Q: What does rev-vdW-DF2 give for MoOCl4 adsorbed on bare cubic TaN(100), distorted (coverage 0.65 per nm², intact) (remark: partly dissociated, with a bond stretched by over 18%; the thin slab distorts; the surface is metastable, as it has a lower form; at best metastable, as a reacted form is lower in r2SCAN+rVV10)?
A: The shortest O-Ta bond length between adsorbate and surface is 1.87 Å.